{"compound": "Ga2Al2PSb3", "space_group": "Pm, No. 6", "method": "DFT-PBEsol", "shortest center-to-vertex distance in the Ga coordination polyhedron [angstrom]": 2.398, "longest Ga–neighbour distance in the first coordination sphere [angstrom]": 2.703}